Calculated properties

## hcp Co (P63/mmc), Ta on Co's site
RPBE results
local magnetic moment on the solute atom: -0.5 Bohr magnetons
change in total magnetic moment due to the defect: -5.0 Bohr magnetons

## NHN* → NH* + N* on Rh(211)
rev-vdW-DF2 results
remark: this method missed its lab check
intrinsic activation energy of the surface step, from the adsorbed reactant: 0.48 eV